compound, case, method, remark, result
bare W(110), "Al atom (in C2H6Al; bonded to 2 C, and to 4 W of the surface) of the adsorbed product of the step AlMe3 → AlMe2* + Me*, coverage 0.88 per nm²", r²SCAN+rVV10, the product may have lower forms, "minimum Al–C bond length 1.96 Å; Al-C bond length (max) 2.12 Å; shortest Al–W_surf bond distance 2.70 Å; length of the longest bond from aluminum to surface tungsten 3.19 Å; height along the surface normal, measured from the adsorbate-free slab's topmost heavy atom 2.1 Å"
"hydroxylated α-Al2O3(0001), with 15.3 bridging OH per nm²", "etch step *Al + *OH + HF(g) → *Al-F + H2O(g) (HF turning OH into H2O), 1.37 nm² cell", RPBE//r²SCAN+rVV10, not checked against measurements; a lower path may exist, intrinsic activation energy (relative to the adsorbed reactant) 1.50 eV; E_TS − E_separated reactants 0.94 eV; reverse reaction barrier with the products still adsorbed 1.95 eV
pair of neutral Sn and Re atoms in vacuum, "lowest electronic state found, positive if the Re end is positive", scalar-relativistic r²SCAN, -, dipole moment at a separation of 1.5 Å -0.30 D; dipole moment at a separation of 1.6 Å -0.20 D; dipole moment at a separation of 1.8 Å 0.52 D; dipole moment at a separation of 2 Å 1.34 D; dipole moment at a separation of 2.2 Å 1.55 D; dipole moment at a separation of 2.4 Å 1.62 D
"(010)-oriented 180° domain boundary in polar orthorhombic Hf0.750Zr0.250O2, space group Pca2_1", "with the tetragonal pattern reversed and the polar layers in register, which is locally Pbca, one random arrangement of 168 sites", r²SCAN+rVV10, -, single-domain lattice constant a 5.241 Å; lattice constant b (of a single domain) 5.028 Å; lattice parameter c of a single domain 5.053 Å
1L-SnTe in the SnS-type phase, "in a form with the polar displacement along the diagonal, on its own relaxed lattice", r²SCAN+rVV10, not checked against measurements, energy relative to the polar phase 3.05 meV per 4-atom cell
cubic indium(III) oxide, "C substituting for O next to F substituting for O, in its lowest form at each charge", DD-r²SCAN, the pair may not be bound; not checked against measurements, "defect relaxation volume in charge state +3 at E_F = E_VBM 14.8 Å^3; relaxation volume ΔV_rel of the +3 charge state, Fermi energy at the conduction band edge 31.9 Å^3; lower bound over defect orientations of the formation energy change per unit tensile biaxial strain in the (001) plane, charge +3, Fermi level at VBM -271 meV/%; biaxial strain coefficient of the defect formation energy ((001) plane, tensile positive), highest value over all orientations, charge state +3, Fermi energy at the valence-band edge -68 meV/%; rate of change of the formation energy with uniaxial-stress tensile strain along [110], q = +3, Fermi energy at the valence band edge, lowest value over orientations -104 meV/%; maximum strain derivative of the defect formation energy over orientations, uniaxial tension along [110], charge state +3, Fermi level at the VBM 36 meV/%"
the 180° domain wall on (10-10) in wurtzite AlN, "the zigzag inversion boundary IDB*, at -1% biaxial strain across the polar axis", DFT-PBEsol, not checked against measurements, DW energy 265.2 mJ/m²; domain-wall migration barrier per unit area 549.3 mJ/m²; polarization difference across the domain wall 277.3 μC cm⁻²
reaction Ru(Cp)* → Ru(cyclo[CCHCHCHCH])* + H* on Ru(0001) precovered with 3.9 O per nm², 1.02 nm² cell, r²SCAN+rVV10//rev-vdW-DF2, this method puts whole depositions too far uphill, "reaction energy relative to isolated adsorbed species, without coadsorbate interactions 0.58 eV"